Computed values

HSE06-D3(BJ)//r²SCAN+rVV10 with a CCSD(T) cluster correction gives the etch step (*O)SiF3 + HF(g) + NH3(g) → *OH + NH3(g) + SiF4(g) (HF breaking the last Si-O back bond, with NH3 as the proton's relay; once the site has reacted with 2 HF) on amorphous SiO$_{2}$ slab carrying 4.1 F atoms per nm² of surface (four-coordinate Si site, Si-F = 1.56/1.57/1.57 Å and Si-O = 1.60 Å in the initial state, 1.60 Å bond dissociates, 1.45 nm² periodic cell) (remark: r2SCAN+rVV10 missed its lab check on barriers; a barrierless path may exist; a higher saddle may lie on the way; one patch of a glass that a learned potential made; one site of one small amorphous model; the saddle covers only a later part of the step; the surface is metastable, as it has a lower form) a transition-state energy minus the sum of the isolated reactant energies of -0.51 eV.